hybrid DFT (HSE06) predicts that Mn on Ga's site next to a vacancy of Ga in wurtzite GaN (P63mc) (charge -2, spin 3/2, about Cs symmetry, nucleus: N with 1 Mn at 1.72 Å and 2 Ga at 1.94 Å, 1.72 Å from the atom with the most spin) (remark: may be spin-contaminated) has a spin-up minus spin-down p occupation in the atom's PAW sphere of -0.274 electrons. hybrid DFT (HSE06) gives N on O's site next to Sc on Hf's site in monoclinic HfO2 (P21/c) (charge +1, spin 1/2, on the O site with 3 Hf at a mean 2.08 Å, about C1 symmetry, nucleus: O with 1 N at 1.39 Å, 2 Hf at 2.25 to 2.26 Å and 1 Sc at 2.26 Å, 1.39 Å from the atom with the most spin) a spin-up minus spin-down p occupation in the atom's PAW sphere of 0.080 electrons.